Simulation summary

formula, symmetry, system, functional, remark, result
N₂H₄* dissociation to 2 NH₂* on the Rh(111) surface covered with 3.0 CH₂CHCH₂ per nm², -, 1.01 nm² surface supercell, harmonic transition-state theory on optB88-vdW//rev-vdW-DF2, the same calculation in rev-vdW-DF2 missed its lab check on clean surfaces' barriers; any barrier to entering the layer is left out, "base-10 logarithm of the reaction probability per incident gas molecule at 300 °C, if not blocked by the layer 0.0"
Nb₂B₃, #63, -, RPBE, not checked against measurements, "λ_e-ph 0.386; transport e-ph coupling strength in the a direction, λ_tr,a 0.398; electron–phonon transport coupling parameter λ_tr for current along b 0.392; λ_tr along the c axis 0.376; Allen-Dynes logarithmic average phonon frequency 34.6 meV"
an isolated pair of neutral Mg and In atoms, -, "lowest electronic state found, relative to the separate atoms", scalar-relativistic MP2, not checked against measurements, interaction energy at a separation of 0.5 Å 1126.8 eV; interaction energy at a separation of 0.6 Å 645.4 eV; interaction energy at a separation of 0.7 Å 397.4 eV; interaction energy at a separation of 0.8 Å 257.3 eV; interaction energy at a separation of 0.9 Å 164.2 eV; interaction energy at a separation of 1 Å 103.4 eV
bare (110) face of molybdenum, -, "reaction Ru(EtCp)2 → C14H17Ru* + H* (by C-H scission; Ru(EtCp)2 = bis(ethylcyclopentadienyl)ruthenium) at a full inhibitor layer of acetylacetone (enol) (bound by Hacac → C5H7O2* + ½ H2; 3.3 per nm²), 1.54 nm² surface unit cell", r²SCAN+rVV10, -, transition-state C–H distance (reacting atoms) 1.68 Å; transition-state H–Mo distance (reacting atoms) 1.79 Å; transition-state C–Mo distance (reacting atoms) 3.08 Å
zinc-blende gallium(III) arsenide, #216, "Au_Ga, charge state -2, free-carrier scattering neglected, defect concentration 1 × 10²⁰ cm⁻³, T = 300 K, RTA", r²SCAN + T-matrix and Boltzmann transport, this method missed its lab check on dopants that give free carriers; the defect's scattering is probably a little low, upper cutoff frequency for 50% of the cumulative phonon thermal conductivity 2.1 THz; MFP below which phonons contribute 50% of the lattice thermal conductivity 89 nm
zinc-blende GaSb, F-43m, "As on Ga's site, in the growth that favours it most, with chemical potentials relative to the elements of -0.46 eV for As and -0.42 eV for Ga", r²SCAN+rVV10 with HSE06 band edges, an unsure finite-size correction; not checked against measurements, E_form at the VBM (q = +2) 1.36 eV; E_form at the VBM (q = +1) 1.42 eV; E_form at the VBM (q = 0) 1.85 eV; defect formation enthalpy with the Fermi energy at midgap 1.85 eV
gas-phase dissociative ionization e⁻ + SeH(NEtMe) → SeH + NEtMe⁺ (rearranged) + 2 e⁻, -, -, CCSD(T)//ωB97X-D3(BJ), not checked against measurements, thermodynamic threshold (T = 0 K) 7.26 eV
an isolated pair of neutral Cr and Ru atoms, -, "lowest electronic state found, relative to the separate atoms", scalar-relativistic Hartree-Fock, not checked against measurements, interaction energy at a separation of 2 Å 2.378 eV
gas-phase reaction SiMe3F → SiMe3 + F, -, -, ωB97M-V//PBE0-D3(BJ), -, ΔH_diss(298 K) of the bond 671.9 kJ mol⁻¹; Gibbs free energy of reaction at 298 K and 1 bar 629 kJ mol⁻¹; Gibbs free energy of reaction at 500 K and 1 bar 600 kJ mol⁻¹; Gibbs free energy of reaction at 700 K and 1 bar 570 kJ mol⁻¹
amorphous In-Ga mixed oxide with a molar In-to-Ga ratio of 1:1, -, "O atom (bonded to 3 In and 1 Ga; 2.94 Å from the defect) at interstitial H (charge -1; as a hydroxyl; nearest metals Ga at 2.5 Å, In at 2.6 Å, Ga at 2.8 Å, In at 3.2 Å and In at 3.3 Å)", DFT (r2SCAN), "such values missed their lab check; a learned potential made the glass; metals trap two of the electrons, and in HSE06 such forms are almost never as stable as charge +1", ¹⁷O quadrupolar coupling constant C_Q -2.22 MHz; η (EFG) 0.76
antipolar orthorhombic Pbca ZrO₂, -, "epitaxially strained to the (001) plane of the polar phase at +1% biaxial strain, in its own lowest-energy orientation", DFT (LDA), not checked against measurements, shortest axis of the pseudocubic unit cell 4.947 Å; intermediate pseudocubic lattice parameter 5.066 Å; largest pseudocubic lattice parameter 5.266 Å
bixbyite In2O3, Ia-3, "Bi on In's site, on the In site with 6 O neighbours at a mean 2.19 Å, net spin 0 μB at charge +2 and 1 μB at charge +1, in a metastable form at charge +2", r²SCAN + one-dimensional multiphonon theory with HSE06 coupling, "from an extrapolated curve; near or past the s-wave limit, so it only shows fast capture; such values missed their lab check badly, and real capture can be far faster", "electron capture cross-section σ_n at 300 K via direct multiphonon emission, defect charge q = +2 before capture 5.7e-12 cm²"